triclinic C₉H₄Cl₃IO (space group No. 2) (P = 6 GPa) was studied in LDA, where its computed band gap equals 2.9 eV.